Zr3TiSe2Te6 (space group P2/m), +1% biaxial strain in the (001) plane by mBEEF → N(E) within ~0.4 eV of EF 0.291 states/eV per atom
monoclinic TiZr₂Cu₃N₆ (space group C2/m) by HSE06 → N(E) within ~0.4 eV of EF 0.423 states/eV per atom
orthorhombic Ga₂Al₂N₂AsSb (space group Pmm2) by LDA → N(E) within ~0.4 eV of EF 0.177 states/eV per atom, highest phonon frequency at q = 0 for the cell used in the calculation 763.6 cm^-1
hexagonal AlMoTi₂C₂ (space group P6₃mc) by GGA-PBEsol → N(E) within ~0.4 eV of EF 0.346 states/eV per atom, Voigt–Reuss–Hill shear modulus 145.5 GPa, Young's modulus E in the Hill approximation 349.4 GPa, single-crystal elastic constant C11 391.6 GPa, single-crystal elastic constant C12 86.70 GPa, single-crystal elastic constant C13 112.7 GPa
CoNiGaHg (space group Pmmm) by r²SCAN → N(E) within ~0.4 eV of EF 0.695 states/eV per atom, highest phonon frequency at q = 0 for the cell used in the calculation 254.2 cm^-1
hexagonal WTi₂C₂Si (space group P-6m2) by r²SCAN → N(E) within ~0.4 eV of EF 0.371 states/eV per atom
orthorhombic Pt₂GeSi (space group Pmn2₁) by r²SCAN → N(E) within ~0.4 eV of EF 0.244 states/eV per atom
C14 Be2W (space group P63/mmc) by PBEsol+SOC → N(E) within ~0.4 eV of EF 0.234 states/eV per atom
monoclinic Sc₂Ge₂Te₇ (space group C2/m) by rSCAN → N(E) within ~0.4 eV of EF 0.440 states/eV per atom
CdMnSn (space group P4/nmm) by optB86b-vdW (remark: not the ground state) → N(E) within ~0.4 eV of EF 0.733 states/eV per atom, maximum site-projected spin moment 3.326 μB
Y3Zn2Al (space group C2/m) by r²SCAN → N(E) within ~0.4 eV of EF 0.684 states/eV per atom, highest phonon frequency at q = 0 for the cell used in the calculation 263.7 cm^-1
Ti6TaMoGe4 (space group C2/m) by optB88-vdW → N(E) within ~0.4 eV of EF 0.744 states/eV per atom